When the 4H-SiC(000-1) surface with every top-layer C capped by one H, after 6.1 H per nm² are exchanged for F (lateral cell area of 0.98 nm²) is calculated with r²SCAN+rVV10 (remark: a rebuilt layer, which a real surface needn't reach; from a provisional projection; on the hexagonally stacked one of this polytype's two terraces), the mean ICOHP for F-Si pairs where the added F binds to 1 Si is -8.46 eV and the ICOBI bond index of the F–Si bonds, averaged over added F with Si coordination number 1 is 0.65.